DFT results

## SiO₂ on a Si(001) substrate, Si dangling bond (backed by three Si, a centre of the Pb family) near the interface, 0.9 Å into the Si from interface 1, total charge 0, reaction: Si• + H2 → Si-H + H
HISS + transition-state theory with a kT/h prefactor results
remark: one path at one site in one model; the released atom ends up bonded, not free; the same calculation in HSE06 missed its lab check
log10 of the zero-point-energy-corrected forward reaction frequency in Hz (s⁻¹) at 125 °C: 5.9
log10 of the zero-point-energy-corrected forward reaction frequency in Hz (s⁻¹) at 400 °C: 9.0

## V_O near an interface of HfO₂/SiO₂/Si(110), 1.5 Å into the amorphous HfO2 from interface 2, the first interface of SiO2 with HfO2, total charge +1, reaction: H in the O vacancy → the vacancy + H on a nearby anion
HSE06 + transition-state theory with a kT/h prefactor results
remark: one path at one site in one model; not checked against measurements
log10 of the zero-point-energy-corrected forward reaction frequency in Hz (s⁻¹) at 125 °C: -16.8
log10 of the zero-point-energy-corrected forward reaction frequency in Hz (s⁻¹) at 400 °C: -4.4
log10 kr (s⁻¹, ZPE-corrected, T = 125 °C): 10.2
log10 kr (s⁻¹, ZPE-corrected, T = 400 °C): 11.5

## near-interface Si dangling bond with Si-Ge, Si-O and Si-Si back bonds in the stack of SiO₂ on Si₀.₅Ge₀.₅(001) biaxially strained to match Si, 0.7 Å into the Si0.5Ge0.5 from interface 2, total charge 0, reaction: Si-H → H in one of that atom's back bonds
HISS + transition-state theory with a kT/h prefactor results
remark: one path at one site in one model; the same calculation in HSE06 missed its lab check
log10 of the zero-point-energy-corrected forward reaction frequency in Hz (s⁻¹) at 125 °C: -13.8
log10 of the zero-point-energy-corrected forward reaction frequency in Hz (s⁻¹) at 400 °C: -2.7

## an O vacancy near the interface of SiO2 on the polar faces of 4H-SiC (model 3), 1.9 Å into the amorphous SiO2 from interface 1, the Si face, (0001), of 4H-SiC against SiO2, total charge 0, reaction: Si-Si + H2 → Si-H + H-Si
HISS + transition-state theory with a kT/h prefactor results
remark: one path at one site in one model; the reactants have a lower arrangement; not checked against measurements
log10 of the zero-point-energy-corrected forward reaction frequency in Hz (s⁻¹) at 125 °C: -11.9
log10 of the zero-point-energy-corrected forward reaction frequency in Hz (s⁻¹) at 400 °C: -1.5

## Si• with Ge, O and Si back bonds near the interface of HfO₂/SiO₂ on Si₀.₅Ge₀.₅(001) coherently strained to Si, 0.4 Å into the Si0.5Ge0.5 from interface 4, the lower (001) face of Si0.5Ge0.5 against SiO2, total charge 0, reaction: Si• + H2O → Si-OH + H
r2SCAN+rVV10 + transition-state theory with a kT/h prefactor results
remark: one path at one site in one model; the released atom ends up bonded, not free; more than one step, with one saddle converged; not checked against measurements
log10 of the zero-point-energy-corrected forward reaction frequency in Hz (s⁻¹) at 125 °C: -1.9
log10 of the zero-point-energy-corrected forward reaction frequency in Hz (s⁻¹) at 400 °C: 4.4
log10 kr (s⁻¹, ZPE-corrected, T = 125 °C): -5.6
log10 kr (s⁻¹, ZPE-corrected, T = 400 °C): 2.2

## In dangling bond with two As and one O back bonds near the interface between Al₂O₃ and In-terminated InAs(001), 0.7 Å into the InAs from interface 2, the lower cation-terminated (001) face of InAs against Al2O3, total charge +1, reaction: In-H + H in a bond of the channel → bare In + H2
r2SCAN + transition-state theory with a kT/h prefactor results
remark: one path at one site in one model; not checked against measurements
log10 of the zero-point-energy-corrected forward reaction frequency in Hz (s⁻¹) at 125 °C: 5.9
log10 of the zero-point-energy-corrected forward reaction frequency in Hz (s⁻¹) at 400 °C: 9.0
log10 kr (s⁻¹, ZPE-corrected, T = 125 °C): -3.6
log10 kr (s⁻¹, ZPE-corrected, T = 400 °C): 3.4

## an As dangling bond (backed by one Al, one Ga and one In) near the interface of Al2O3 on As-terminated In0.5Ga0.5As(001), 1.0 Å into the In0.5Ga0.5As from interface 2, the lower As-terminated (001) face of In0.5Ga0.5As against Al2O3, total charge 0, reaction: As-H → bare As + H on a nearby anion
HSE06 + transition-state theory with a kT/h prefactor results
remark: one path at one site in one model; may include a change elsewhere in the stack; more than one step, with one saddle converged; not checked against measurements
log10 of the zero-point-energy-corrected forward reaction frequency in Hz (s⁻¹) at 125 °C: 1.3
log10 of the zero-point-energy-corrected forward reaction frequency in Hz (s⁻¹) at 400 °C: 6.3
log10 kr (s⁻¹, ZPE-corrected, T = 125 °C): 7.0
log10 kr (s⁻¹, ZPE-corrected, T = 400 °C): 9.7

## silicon dangling bond back-bonded to three silicon atoms near the interface of Al₂O₃ with Si(001), 0.9 Å into the Si from interface 1, the upper (001) face of Si against Al2O3, total charge 0, reaction: Si-H → bare Si + H on a nearby anion
HSE06 + transition-state theory with a kT/h prefactor results
remark: one path at one site in one model; this method missed its lab check
log10 of the zero-point-energy-corrected forward reaction frequency in Hz (s⁻¹) at 125 °C: 5.3
log10 of the zero-point-energy-corrected forward reaction frequency in Hz (s⁻¹) at 400 °C: 8.7

## intact Si–O bond near the interface of monoclinic-phase HfO₂(001) on amorphous SiO₂, 0.6 Å into the amorphous SiO2 from interface 1, total charge 0, reaction: Si-O + a free H atom → Si• + H-O
r2SCAN + transition-state theory with a kT/h prefactor results
remark: one path at one site in one model; the bonds that change differ from those named; not checked against measurements
log10 of the zero-point-energy-corrected forward reaction frequency in Hz (s⁻¹) at 125 °C: 6.2
log10 of the zero-point-energy-corrected forward reaction frequency in Hz (s⁻¹) at 400 °C: 9.2
log10 kr (s⁻¹, ZPE-corrected, T = 125 °C): 10.0
log10 kr (s⁻¹, ZPE-corrected, T = 400 °C): 11.4

## an O vacancy near the interface of SiO2 on Si0.75Ge0.25(001) strained to Si, 5.7 Å into the amorphous SiO2 from interface 1, total charge 0, reaction: Si-Si + NH3 → Si-NH2 + H-Si
HSE06 + transition-state theory with a kT/h prefactor results
remark: one path at one site in one model; an end point may not be fully relaxed; may include a change elsewhere in the stack; the path dips below its start; not checked against measurements
log10 of the zero-point-energy-corrected forward reaction frequency in Hz (s⁻¹) at 125 °C: -0.5
log10 of the zero-point-energy-corrected forward reaction frequency in Hz (s⁻¹) at 400 °C: 5.2

## intact Si–O bond close to the SiO₂/polar-face Al₀.₂₅Ga₀.₇₅N interface, 1.6 Å into the amorphous SiO2 from interface 1, the metal face, (0001), of Al0.25Ga0.75N against SiO2, total charge 0, reaction: Si-O + HF → Si-F + H-O
r2SCAN + transition-state theory with a kT/h prefactor results
remark: one path at one site in one model; may include a change elsewhere in the stack; not checked against measurements
log10 of the zero-point-energy-corrected forward reaction frequency in Hz (s⁻¹) at 125 °C: -8.1
log10 of the zero-point-energy-corrected forward reaction frequency in Hz (s⁻¹) at 400 °C: 0.7
log10 kr (s⁻¹, ZPE-corrected, T = 125 °C): -21.6
log10 kr (s⁻¹, ZPE-corrected, T = 400 °C): -7.3

## unsaturated bond on a Ga atom bonded to three N atoms, close to the interface of Al₂O₃ on Al₀.₂₅Ga₀.₇₅N(0001), 0.9 Å into the Al0.25Ga0.75N from interface 1, the Ga face, (0001), of Al0.25Ga0.75N against Al2O3, total charge 0, reaction: Ga-H → bare Ga + H on a nearby anion
r2SCAN + transition-state theory with a kT/h prefactor results
remark: one path at one site in one model; not checked against measurements
log10 of the zero-point-energy-corrected forward reaction frequency in Hz (s⁻¹) at 125 °C: -16.5
log10 of the zero-point-energy-corrected forward reaction frequency in Hz (s⁻¹) at 400 °C: -4.3
log10 kr (s⁻¹, ZPE-corrected, T = 125 °C): 6.2
log10 kr (s⁻¹, ZPE-corrected, T = 400 °C): 9.2

## a regular O atom near the interface of amorphous SiO2 on β-Ga2O3(-201), 5.7 Å into the amorphous SiO2 from interface 1, total charge +1, reaction: O-H → H on another O, sought towards the channel's middle
r2SCAN + transition-state theory with a kT/h prefactor results
remark: one path at one site in one model; not checked against measurements
log10 of the zero-point-energy-corrected forward reaction frequency in Hz (s⁻¹) at 125 °C: -0.4
log10 of the zero-point-energy-corrected forward reaction frequency in Hz (s⁻¹) at 400 °C: 5.3
log10 kr (s⁻¹, ZPE-corrected, T = 125 °C): 2.2
log10 kr (s⁻¹, ZPE-corrected, T = 400 °C): 6.8

## near-interface O vacancy in Al₂SiO₅/GaN(0001), 1.1 Å into the amorphous Al2SiO5 from interface 2, the N face, (000-1), of GaN against Al2SiO5, total charge 0, reaction: among the atoms of the O vacancy + H2, a step that breaks Al-Si and H-H and forms Al-H, Al-H, Al-H, O-Si and Si-H
r2SCAN+rVV10 + transition-state theory with a kT/h prefactor results
remark: one path at one site in one model; a more direct path may be much lower; not checked against measurements
log10 of the zero-point-energy-corrected forward reaction frequency in Hz (s⁻¹) at 125 °C: -11.0
log10 of the zero-point-energy-corrected forward reaction frequency in Hz (s⁻¹) at 400 °C: -1.0
log10 kr (s⁻¹, ZPE-corrected, T = 125 °C): -12.3
log10 kr (s⁻¹, ZPE-corrected, T = 400 °C): -1.8

## O vacancy in the interfacial region of orthorhombic Hf₀.₅Zr₀.₅O₂(100) on amorphous SiO₂, 0.3 Å into the orthorhombic Hf0.5Zr0.5O2 from interface 2, total charge 0, reaction: the O vacancy + H2 → 2 H on its cations
HSE06 + transition-state theory with a kT/h prefactor results
remark: one path at one site in one model; an end point may not be fully relaxed; not checked against measurements
log10 of the zero-point-energy-corrected forward reaction frequency in Hz (s⁻¹) at 125 °C: 0.3
log10 of the zero-point-energy-corrected forward reaction frequency in Hz (s⁻¹) at 400 °C: 5.7
log10 kr (s⁻¹, ZPE-corrected, T = 125 °C): -4.1
log10 kr (s⁻¹, ZPE-corrected, T = 400 °C): 3.1

## a Ge dangling bond (backed by two Ge and one Si) near the interface of SiO2 on relaxed Si0.25Ge0.75(001), 0.5 Å into the Si0.25Ge0.75 from interface 2, total charge 0, reaction: Ge-H + H′2 → Ge-H′ + HH′
HISS + transition-state theory with a kT/h prefactor results
remark: one path at one site in one model; the same calculation in HSE06 missed its lab check
log10 of the zero-point-energy-corrected forward reaction frequency in Hz (s⁻¹) at 125 °C: -26.9
log10 of the zero-point-energy-corrected forward reaction frequency in Hz (s⁻¹) at 400 °C: -10.4
log10 kr (s⁻¹, ZPE-corrected, T = 125 °C): -17.6
log10 kr (s⁻¹, ZPE-corrected, T = 400 °C): -4.9

## O dangling bond (backed by two Al) near the interface of amorphous Al₂O₃ on monolayer MoS₂, 2.1 Å into the amorphous Al2O3 from interface 2, total charge 0, reaction: O-H → bare O + H on a nearby anion
r2SCAN+rVV10 + transition-state theory with a kT/h prefactor results
remark: one path at one site in one model; not checked against measurements
log10 of the zero-point-energy-corrected forward reaction frequency in Hz (s⁻¹) at 125 °C: -3.4
log10 of the zero-point-energy-corrected forward reaction frequency in Hz (s⁻¹) at 400 °C: 3.5
log10 kr (s⁻¹, ZPE-corrected, T = 125 °C): 8.9
log10 kr (s⁻¹, ZPE-corrected, T = 400 °C): 10.8

## germanium dangling bond back-bonded to three germanium atoms near the interface of HfO₂ with Ge(001), 0.7 Å into the Ge from interface 2, the lower (001) face of Ge against HfO2, total charge 0, reaction: Ge-H + H2O → Ge-OH + H2
r2SCAN+rVV10 + transition-state theory with a kT/h prefactor results
remark: one path at one site in one model; may include a change elsewhere in the stack; not checked against measurements
log10 of the zero-point-energy-corrected forward reaction frequency in Hz (s⁻¹) at 125 °C: -2.6
log10 of the zero-point-energy-corrected forward reaction frequency in Hz (s⁻¹) at 400 °C: 4.0
log10 kr (s⁻¹, ZPE-corrected, T = 125 °C): -7.8
log10 kr (s⁻¹, ZPE-corrected, T = 400 °C): 0.9

## O vacancy near the interface of amorphous Al₂O₃ on one-layer WSe₂, 5.8 Å into the amorphous Al2O3 from interface 1, total charge +1, reaction: H in the O vacancy → the vacancy + H on a nearby anion
HISS + transition-state theory with a kT/h prefactor results
remark: one path at one site in one model; not checked against measurements
log10 of the zero-point-energy-corrected forward reaction frequency in Hz (s⁻¹) at 125 °C: -24.4
log10 of the zero-point-energy-corrected forward reaction frequency in Hz (s⁻¹) at 400 °C: -8.9

## O vacancy in the interfacial region of orthorhombic Hf₀.₅Zr₀.₅O₂(100) on amorphous Al₂O₃, 2.3 Å into the amorphous Al2O3 from interface 1, total charge 0, reaction: the O vacancy + H2 → 2 H on its cations
r2SCAN+rVV10 + transition-state theory with a kT/h prefactor results
remark: one path at one site in one model; not checked against measurements
log10 of the zero-point-energy-corrected forward reaction frequency in Hz (s⁻¹) at 125 °C: 3.2
log10 of the zero-point-energy-corrected forward reaction frequency in Hz (s⁻¹) at 400 °C: 7.4
log10 kr (s⁻¹, ZPE-corrected, T = 125 °C): -12.9
log10 kr (s⁻¹, ZPE-corrected, T = 400 °C): -2.1

## three-coordinated Si defect (2 × Si, 1 × O neighbors) near the interface of Si(001) with HfO₂, 0.6 Å into the Si from interface 2, the lower (001) face of Si against HfO2, total charge 0, reaction: among the atoms of Si-F + H2O, a step that breaks Si-F, Hf-O, O-Hf, Hf-O and O-H and forms Si-O, O-Hf, O-H, Hf-F and Hf-O
HISS + transition-state theory with a kT/h prefactor results
remark: one path at one site in one model; a more direct path may be much lower; an end point may not be fully relaxed; more than one step, with one saddle converged; not checked against measurements
log10 of the zero-point-energy-corrected forward reaction frequency in Hz (s⁻¹) at 125 °C: -11.3
log10 of the zero-point-energy-corrected forward reaction frequency in Hz (s⁻¹) at 400 °C: -1.2

## V_O defect in the vicinity of the interface between HfO₂ and the Ga-terminated (001) surface of GaAs, 0.1 Å into the GaAs from interface 1, the upper cation-terminated (001) face of GaAs against HfO2, total charge 0, reaction: the O vacancy + H2 → 2 H on its cations
r2SCAN + transition-state theory with a kT/h prefactor results
remark: one path at one site in one model; not checked against measurements
log10 of the zero-point-energy-corrected forward reaction frequency in Hz (s⁻¹) at 125 °C: -5.0
log10 of the zero-point-energy-corrected forward reaction frequency in Hz (s⁻¹) at 400 °C: 2.6

## C dangling bond (backed by three C) near the SiO₂/diamond(111) interface, 0.7 Å into the diamond from interface 1, total charge +1, reaction: C-H + H on an anion → bare C + H2
HISS + transition-state theory with a kT/h prefactor results
remark: one path at one site in one model; not checked against measurements
log10 of the zero-point-energy-corrected forward reaction frequency in Hz (s⁻¹) at 125 °C: -29.5
log10 of the zero-point-energy-corrected forward reaction frequency in Hz (s⁻¹) at 400 °C: -11.9
log10 kr (s⁻¹, ZPE-corrected, T = 125 °C): 8.9
log10 kr (s⁻¹, ZPE-corrected, T = 400 °C): 10.8

## Si• dangling bond, back-bonded to O, O and Ge, near the SiO₂/Ge(001) interface, 1.1 Å into the amorphous SiO2 from interface 2, total charge 0, reaction: Si• + H2 → Si-H + H
LC-ωPBE + transition-state theory with a kT/h prefactor results
remark: one path at one site in one model; the dangling bond's spin starts on another atom; the bonds that change differ from those named; the released atom ends up bonded, not free; the same calculation in HSE06 missed its lab check
log10 of the zero-point-energy-corrected forward reaction frequency in Hz (s⁻¹) at 125 °C: -2.5
log10 of the zero-point-energy-corrected forward reaction frequency in Hz (s⁻¹) at 400 °C: 4.0
log10 kr (s⁻¹, ZPE-corrected, T = 125 °C): -2.9
log10 kr (s⁻¹, ZPE-corrected, T = 400 °C): 3.8

## oxygen vacancy near the Si₄O₅N₂/Si(001) interface, 1.3 Å into the Si from interface 2, total charge 0, reaction: Si-Si + H2 → Si-H + H-Si
r2SCAN + transition-state theory with a kT/h prefactor results
remark: one path at one site in one model; not checked against measurements
log10 of the zero-point-energy-corrected forward reaction frequency in Hz (s⁻¹) at 125 °C: 1.1
log10 of the zero-point-energy-corrected forward reaction frequency in Hz (s⁻¹) at 400 °C: 6.1
log10 kr (s⁻¹, ZPE-corrected, T = 125 °C): -4.1
log10 kr (s⁻¹, ZPE-corrected, T = 400 °C): 3.1

## a regular Si-O bond near the interface of HfO2/SiO2 on Si0.75Ge0.25(001) strained to Si, 0.5 Å into the amorphous SiO2 from interface 1, the upper (001) face of Si0.75Ge0.25 against SiO2, total charge 0, reaction: Si-O + HCl → Si-Cl + H-O
r2SCAN + transition-state theory with a kT/h prefactor results
remark: one path at one site in one model; not checked against measurements
log10 of the zero-point-energy-corrected forward reaction frequency in Hz (s⁻¹) at 125 °C: 3.3
log10 of the zero-point-energy-corrected forward reaction frequency in Hz (s⁻¹) at 400 °C: 7.5
log10 kr (s⁻¹, ZPE-corrected, T = 125 °C): 5.2
log10 kr (s⁻¹, ZPE-corrected, T = 400 °C): 8.6

## Ga DB backed by three N atoms near the interface of SiO₂ with the polar faces of GaN, 0.7 Å into the GaN from interface 1, the Ga face, (0001), of GaN against SiO2, total charge 0, reaction: Ga-Cl + H2O → Ga-OH + HCl
HSE06 + transition-state theory with a kT/h prefactor results
remark: one path at one site in one model; not checked against measurements
log10 of the zero-point-energy-corrected forward reaction frequency in Hz (s⁻¹) at 125 °C: -11.9
log10 of the zero-point-energy-corrected forward reaction frequency in Hz (s⁻¹) at 400 °C: -1.5
log10 kr (s⁻¹, ZPE-corrected, T = 125 °C): 8.6
log10 kr (s⁻¹, ZPE-corrected, T = 400 °C): 10.6

## normal Ge–Ge bond in the vicinity of the Ge(001)-GeO₂ interface (model no. 2), 0.0 Å into the Ge from interface 1, total charge 0, reaction: Ge-Ge + HF → Ge-F + H-Ge
HISS + transition-state theory with a kT/h prefactor results
remark: one path at one site in one model; may include a change elsewhere in the stack; not checked against measurements
log10 of the zero-point-energy-corrected forward reaction frequency in Hz (s⁻¹) at 125 °C: -11.4
log10 of the zero-point-energy-corrected forward reaction frequency in Hz (s⁻¹) at 400 °C: -1.3

## threefold-coordinated N with a dangling bond (bonded to two Ga and one Al) near Si₃N₄/Al₀.₂₅Ga₀.₇₅N interfaces on polar Al₀.₂₅Ga₀.₇₅N faces, 0.8 Å into the Al0.25Ga0.75N from interface 2, the N face, (000-1), of Al0.25Ga0.75N against Si3N4, total charge 0, reaction: N-H + H′2 → N-H′ + HH′
HISS + transition-state theory with a kT/h prefactor results
remark: one path at one site in one model; more than one step, with one saddle converged; not checked against measurements
log10 of the zero-point-energy-corrected forward reaction frequency in Hz (s⁻¹) at 125 °C: -12.8
log10 of the zero-point-energy-corrected forward reaction frequency in Hz (s⁻¹) at 400 °C: -2.1
log10 kr (s⁻¹, ZPE-corrected, T = 125 °C): -12.8
log10 kr (s⁻¹, ZPE-corrected, T = 400 °C): -2.1

## N vacancy near the interface of pseudomorphic Al₀.₂₅Ga₀.₇₅N on GaN(0001), 6.0 Å into the Al0.25Ga0.75N from interface 1, the Ga face, (0001), of GaN against Al0.25Ga0.75N, total charge +2, reaction: H in the N vacancy → the vacancy + H on a nearby anion
HSE06 + transition-state theory with a kT/h prefactor results
remark: one path at one site in one model; not checked against measurements
log10 of the zero-point-energy-corrected forward reaction frequency in Hz (s⁻¹) at 125 °C: -15.5
log10 of the zero-point-energy-corrected forward reaction frequency in Hz (s⁻¹) at 400 °C: -3.7
log10 kr (s⁻¹, ZPE-corrected, T = 125 °C): 4.2
log10 kr (s⁻¹, ZPE-corrected, T = 400 °C): 8.0

## vacant O site near the boundary between non-crystalline Al₂O₃ and non-crystalline SiO₂, 2.6 Å into the amorphous Al2O3 from interface 1, total charge 0, reaction: the O vacancy + H2 → 2 H on its cations
HSE06 + transition-state theory with a kT/h prefactor results
remark: one path at one site in one model; not checked against measurements
log10 of the zero-point-energy-corrected forward reaction frequency in Hz (s⁻¹) at 125 °C: 9.4
log10 of the zero-point-energy-corrected forward reaction frequency in Hz (s⁻¹) at 400 °C: 11.1
log10 kr (s⁻¹, ZPE-corrected, T = 125 °C): -16.4
log10 kr (s⁻¹, ZPE-corrected, T = 400 °C): -4.2

## unsaturated bond on a Ga atom bonded to three N atoms, close to the interface of HfO₂ on GaN(0001), 0.7 Å into the GaN from interface 1, the Ga face, (0001), of GaN against HfO2, total charge 0, reaction: Ga-H + H′2 → Ga-H′ + HH′
r2SCAN + transition-state theory with a kT/h prefactor results
remark: one path at one site in one model; not checked against measurements
log10 of the zero-point-energy-corrected forward reaction frequency in Hz (s⁻¹) at 125 °C: -5.6
log10 of the zero-point-energy-corrected forward reaction frequency in Hz (s⁻¹) at 400 °C: 2.2
log10 kr (s⁻¹, ZPE-corrected, T = 125 °C): -5.6
log10 kr (s⁻¹, ZPE-corrected, T = 400 °C): 2.2